Computed values

* silver at the Σ5 (210)[001] symmetric tilt grain boundary in fcc copper, one solute atom per 0.86 nm²: r2SCAN (remark: not checked against measurements) solute energy at the most stable free-surface site on either side of the fracture, relative to substitutional solution in bulk Cu (negative = segregates) -0.86 eV
* interstitial hydrogen near the interface between amorphous Al$_2$O$_3$ and the underlying amorphous InGaZnO$_4$, 4.5 Å into the amorphous InGaZnO4 from interface 1, bonded to 1 O at charge +1, bonded to 1 Ga at charge -1: HSE06 (remark: one site in one model; a metastable level; the glass itself may hold the carrier; the H stays a proton, with its electrons on the stack's own atoms; this method missed its lab check; includes rebonding) vertical charge transition level above the VBM of amorphous InGaZnO$_4$ (charge -1 → 0) 0.08 eV, reorganization energy in the final charge state, q = -1 → 0 2.13 eV, configuration-coordinate difference ΔQ between the 0 and -1 charge states 13.1 amu^½ Å